Calculated properties

According to GGA-PBEsol, intermetallic NbRuCoAl(110) surface in No. 99 (6.5 Å film) (remark: doubtful) has a density of states N(E) averaged over approximately EF ± 0.2 eV of 0.540 states/eV per atom.

According to GGA-PBEsol, Zn2CaAsSb(11-20) surface in No. 156 (8.5 Å film) has an electron affinity χ of 3.4 eV.

At the PET-OMAD-S (machine-learned potential) level, TaW2Mo2C5 (tantalum tungsten molybdenum carbide) in No. 156 shows a formation energy from the elements of -0.3 eV atom⁻¹.

According to GGA-PBE, the (11-20) surface of hexagonal-diamond Ge in P63/mmc (6.1 Å film, hydrogen-capped) has a calculated smallest direct gap of 2.125 eV.